{"compound": "initial complex of GaH2(CH3) with BH3 on the gas-phase ligand-exchange pathway to GaH3 + BH2CH3", "system": "multiplicity = 1", "method": "ωB97X-D3(BJ)", "B-C distance (bond that the reaction forms) [Å]": 3.50, "B-C Mayer bond order (bond that the reaction forms)": 0.00}